Calculated properties

Compound & Symmetry & Theory & Average v$_{F}$ [10⁵ m/s] \\
\hline
Hf2Sn & I4/mmm & r2SCAN+SOC & 3.305 \\